First-principles data

* monoclinic La₂Pd₄Al₃ (space group C2/m, no. 12), (201̄) surface plane: DFT (r2SCAN) (remark: perhaps lowered by a distortion) E_surf 1.17 J m-2
* La2SnO5 (space group Pnma), (110) surface: DFT (r2SCAN) E_surf 0.90 J m-2
* pyrite-type rhodium ditelluride, (100) surface plane: DFT (PBEsol) E_surf 0.58 J m-2
* triclinic Hf₁₅RuO₃₂ (space group P1, no. 1), (11̄0) surface plane: DFT (r2SCAN) (remark: may be polar) E_surf 1.74 J m-2
* cubic FeIr₃ (space group Pm3̄m, no. 221), (110) surface plane: DFT (r2SCAN) E_surf 2.66 J m-2
* Y4TeS2 (space group Cmcm), (130) surface: DFT (r2SCAN) E_surf 0.75 J m-2
* LiAl12 (space group I4/mmm), (101) surface: DFT (r2SCAN) E_surf 0.79 J m-2
* tetragonal Ti₄VGa₃ (space group I4/mmm, no. 139), (112) surface plane: DFT (r2SCAN) E_surf 2.09 J m-2
* Hf3V2Ge3 (space group P63/mcm), (11-22) surface: DFT (r2SCAN) E_surf 2.03 J m-2
* rhombohedral Zr₅C₃As₂ (space group R3̄m, no. 166), (011̄8) surface plane: DFT (r2SCAN) E_surf 1.78 J m-2
* monoclinic Cu₂ZnGeTeSe₃ (space group Cm, no. 8), (201̄) surface plane: r2SCAN+rVV10 E_surf 0.57 J m-2
* Ti9C2N4 (space group P-3c1), (11-26) surface: DFT (PBEsol) E_surf 2.63 J m-2
* AuRuTe4 (space group P2/m), (001) surface: DFT (r2SCAN) E_surf 0.39 J m-2
* monoclinic Th₅Pd₂ (space group C2/c, no. 15), (100) surface plane: DFT (r2SCAN) E_surf 1.25 J m-2
* La7CrTi8Sb8O48 (space group P312), (10-11) surface: DFT (r2SCAN) E_surf 0.93 J m-2
* monoclinic Ba₂SiTe₄ (space group P2₁/m, no. 11), (101̄) surface plane: DFT (r2SCAN) E_surf 0.20 J m-2
* orthorhombic AgIn₂I₃ (space group Pnma, no. 62), (111) surface plane: r2SCAN+rVV10 E_surf 0.23 J m-2
* triclinic CdBiSb (space group P1, no. 1), (102̄) surface plane: r2SCAN+rVV10 E_surf 0.46 J m-2
* La4Au3Ge (space group Pmm2), (001) surface: DFT (r2SCAN) E_surf 0.71 J m-2
* monoclinic BiCuMo₂O₈ (space group C2/m, no. 12), (111̄) surface plane: r2SCAN+rVV10 E_surf 0.56 J m-2
* Zr4Co2N (space group Fd-3m), (311) surface: DFT (r2SCAN) E_surf 2.15 J m-2
* monoclinic Ge₂IrSi₂₁O₄₈ (space group C2, no. 5), (201) surface plane: DFT (r2SCAN) (remark: may be polar) E_surf 1.26 J m-2
* Hf2AuAl3 (space group R-3m), (01-15) surface: DFT (r2SCAN) E_surf 1.92 J m-2
* tetragonal Ti₄ZnAl₁₁ (space group P4mm, no. 99), (001) surface plane: DFT (r2SCAN) E_surf 1.65 J m-2